Calculations on monoclinic Ag3InGa2Se6 in C2/m (+4.5% uniaxial strain parallel to [100]) with HSE (remark: doubtful) yield a theoretical smallest direct gap of 0.865 eV.
Calculations on rock-salt SnTe in Fm-3m (+0.5% uniaxial strain along [111]) with HSE yield a theoretical smallest direct gap of 0.329 eV and a median energy of the optical transitions of 1.674 eV. Experiment gives unstrained SnTe (Fm-3m) a band gap of 0.18 eV.
With M08-SO, we obtain for rhombohedral gallium sesquisulfide in R-3m (at a pressure of 1.5 GPa) a theoretical smallest direct gap of 3.708 eV. As measured, Ga2S3 (Cc) at ambient pressure has a band gap of 2.8 eV.
With r²SCAN+D3(BJ), we obtain for orthorhombic AlGaS2Se in Cmc21 a theoretical smallest direct gap of 2.786 eV.
With HSE, we obtain for monoclinic IrSbSe in P21/c a theoretical smallest direct gap of 1.431 eV.
With HSE06+D3, we obtain for triclinic C4H6O2S2 in P-1 a theoretical smallest direct gap of 3.942 eV.
Calculations on tetragonal germanium diselenide in I-42d ((001) biaxial strain, ε∥ = +2.4%, ε⊥ = 0) with HSE yield a theoretical smallest direct gap of 2.803 eV, a hole mass (harmonic mean over directions) of 0.560 m_e, an energy relative to the unstrained cell of 3.276 meV/atom and a mean in-plane stress, positive in tension of 0.723 GPa. In the lab, unstrained GeSe2 (P21/c) shows a band gap of 2.5 eV (crystalline).
With evGW0@r²SCAN, we obtain for tetragonal ordered Ba0.5Ca0.5SnO3 in P4/mmm a theoretical smallest direct gap of 3.491 eV.